DFT results

Formula  Symmetry  System  Theory  Result
monoclinic Nb<sub>6</sub>C<sub>5</sub>  C2/m, #12  (110) slab, slab thickness = 9.1 Å  PBE  average nearest-neighbour interatomic distance 2.092 angstrom; extent of the slab's atomic coordinates along the surface normal 8.023 angstrom; minimum distance between any two atoms 2.030 angstrom
CdHgSSe  P3m1, #156  (11-20) slab, slab thickness = 6.5 Å  PBE  average nearest-neighbour interatomic distance 2.550 angstrom; extent of the slab's atomic coordinates along the surface normal 4.768 angstrom; minimum distance between any two atoms 2.471 angstrom
TaW<sub>2</sub>N<sub>3</sub>  P-62c, #190  (10-10) slab, slab thickness = 4.3 Å  PBE  average nearest-neighbour interatomic distance 2.122 angstrom; extent of the slab's atomic coordinates along the surface normal 2.716 angstrom; minimum distance between any two atoms 2.103 angstrom
InGa<sub>4</sub>Sb<sub>5</sub>  R3m, #160  (11-20) slab, slab thickness = 4.4 Å  PBEsol  average nearest-neighbour interatomic distance 2.628 angstrom; extent of the slab's atomic coordinates along the surface normal 3.131 angstrom; minimum distance between any two atoms 2.606 angstrom
Mg<sub>2</sub>ZnO<sub>3</sub>  I4/mmm, #139  (001) slab, slab thickness = 19.0 Å  PBEsol  average nearest-neighbour interatomic distance 2.102 angstrom; extent of the slab's atomic coordinates along the surface normal 17.00 angstrom; minimum distance between any two atoms 2.073 angstrom
PdAu<sub>3</sub>  C2/m, #12  (100) slab, slab thickness = 4.7 Å  PBE  average nearest-neighbour interatomic distance 2.845 angstrom; extent of the slab's atomic coordinates along the surface normal 2.551 angstrom; minimum distance between any two atoms 2.832 angstrom
Ta2NbGe3Si3  C2  (001) surface, 13.4 Å film  PBE  average nearest-neighbour interatomic distance 2.601 angstrom; extent of the slab's atomic coordinates along the surface normal 11.69 angstrom; minimum distance between any two atoms 2.533 angstrom
Ge<sub>3</sub>C  P3m1, #156  (11-20) slab, slab thickness = 7.1 Å  LDA  average nearest-neighbour interatomic distance 2.062 angstrom; extent of the slab's atomic coordinates along the surface normal 6.813 angstrom; minimum distance between any two atoms 1.892 angstrom
InGaSeTe  R3m, #160  two-dimensional crystal, 3-layer  PBE+D3(BJ)  average nearest-neighbour interatomic distance 2.638 angstrom; thickness between the outermost atoms 21.82 angstrom; average layer spacing d<sub>avg</sub> 8.296 angstrom
anti-NiAs-type niobium mononitride  -  (10-10) slab, slab thickness = 10.1 Å  r²SCAN  average nearest-neighbour interatomic distance 2.179 angstrom; extent of the slab's atomic coordinates along the surface normal 8.831 angstrom; minimum distance between any two atoms 2.112 angstrom
WMoS2Te2  Pm  sheet, 1 layer  PBE+D3(BJ)  average nearest-neighbour interatomic distance 2.525 angstrom; thickness between the outermost atoms 3.849 angstrom; cell parameter a 3.278 angstrom; b-axis length 5.922 angstrom
fcc nickel  -  (111) slab, slab thickness = 16.3 Å  PBE  average nearest-neighbour interatomic distance 2.476 angstrom; extent of the slab's atomic coordinates along the surface normal 14.16 angstrom; minimum distance between any two atoms 2.465 angstrom
monoclinic zinc tungstate  -  (001) slab, slab thickness = 7.4 Å  PBEsol  average nearest-neighbour interatomic distance 1.857 angstrom; extent of the slab's atomic coordinates along the surface normal 6.771 angstrom; minimum distance between any two atoms 1.772 angstrom
Al<sub>2</sub>GaP<sub>2</sub>As  P3m1, #156  (11-20) slab, slab thickness = 5.9 Å  r²SCAN  average nearest-neighbour interatomic distance 2.353 angstrom; extent of the slab's atomic coordinates along the surface normal 4.483 angstrom; minimum distance between any two atoms 2.313 angstrom
pyrite-type SnO2  Pa-3  (001) surface, 5.1 Å film  PBEsol  average nearest-neighbour interatomic distance 2.006 angstrom; extent of the slab's atomic coordinates along the surface normal 4.184 angstrom; minimum distance between any two atoms 1.968 angstrom
CuAu2  C2/c  (001) surface, 4.6 Å film  PBEsol  average nearest-neighbour interatomic distance 2.661 angstrom; extent of the slab's atomic coordinates along the surface normal 2.409 angstrom; minimum distance between any two atoms 2.597 angstrom
InSbSe<sub>3</sub>  C2/m, #12  two-dimensional crystal, number of layers: 1  r2SCAN+D3(BJ)  average nearest-neighbour interatomic distance 2.751 angstrom; thickness between the outermost atoms 6.686 angstrom; cell parameter a 3.976 angstrom; b-axis length 6.880 angstrom
2H-NbS2  P63/mmc  sheet, 5 layers  PBE+D3(BJ)  average nearest-neighbour interatomic distance 2.466 angstrom; thickness between the outermost atoms 27.09 angstrom; average layer spacing d<sub>avg</sub> 5.989 angstrom
VMnN  I41md  (110) surface, 7.0 Å film  PBE  average nearest-neighbour interatomic distance 1.873 angstrom; extent of the slab's atomic coordinates along the surface normal 5.801 angstrom; minimum distance between any two atoms 1.791 angstrom
PbSnI<sub>4</sub>  P2/m, #10  two-dimensional crystal, number of layers: 1  PBE+D3(BJ)  average nearest-neighbour interatomic distance 3.203 angstrom; thickness between the outermost atoms 3.814 angstrom; cell parameter a 4.502 angstrom; b-axis length 7.798 angstrom
magnesium germanium phosphide  Pna2<sub>1</sub>, #33  (010) slab, slab thickness = 8.2 Å  r²SCAN  average nearest-neighbour interatomic distance 2.328 angstrom; extent of the slab's atomic coordinates along the surface normal 6.890 angstrom; minimum distance between any two atoms 2.188 angstrom
AgCuAl<sub>2</sub>  Pmmm, #47  (110) slab, slab thickness = 4.1 Å  PBEsol  average nearest-neighbour interatomic distance 2.592 angstrom; extent of the slab's atomic coordinates along the surface normal 2.186 angstrom; minimum distance between any two atoms 2.520 angstrom
SrAl2Si2  P-3m1  (11-20) surface, 8.4 Å film  PBE  average nearest-neighbour interatomic distance 2.619 angstrom; extent of the slab's atomic coordinates along the surface normal 6.578 angstrom; minimum distance between any two atoms 2.447 angstrom
ZrSn<sub>2</sub>S<sub>6</sub>  C2/m, #12  two-dimensional crystal, number of layers: 1  r2SCAN+D3(BJ)  average nearest-neighbour interatomic distance 2.561 angstrom; thickness between the outermost atoms 2.951 angstrom; cell parameter a 3.659 angstrom; b-axis length 19.13 angstrom